Computed values

When Bi3O2S3 [I4/mmm, no. 139] (element: S, site: S3) is calculated with the Bethe-Salpeter equation for an X-ray absorption spectrum (on r²SCAN's bands) (remark: at one of S's 3 sites), the BSE absorption cross-section at the first S K-edge peak is 0.30 Mb.